formula	symmetry	system	theory	vertical distance above the unrelaxed step edge [angstrom]	lateral distance from the unrelaxed step edge (positive towards the lower terrace) [angstrom]	d_min(Se-Cu) [angstrom]
Cu	Fm-3m	adsorbed atomic Se on the (111) surface, (557) vicinal, no reconstruction, ⟨110⟩/{100} steps, terrace width 12.4 Å, Se at step sites 7.6 Å apart along the edge, coordination: 2 Cu_edge	PBEsol	1.46	0.84	2.23